First-principles data

We ran LDA on an isolated sheet of monoclinic TiHf3S4Se4 (#8) (1-layer) and found that its E_vac − E_CBM is 5.62 eV.
When the (010) surface of Cu2CdGeS3Te (Cm) (7.9 Å film) is calculated with HISS+SOC, the E_vac − E_CBM is 3.71 eV.
When the (010) surface plane of orthorhombic CdBeSe2 (#33) (thickness t = 11.9 Å) is calculated with HSE12s, the E_vac − E_CBM is 3.32 eV.
We ran r²SCAN on the (100) surface plane of tetragonal EuLi2GeS4 (#121) (thickness t = 13.0 Å) and found that its E_vac − E_CBM is 4.07 eV.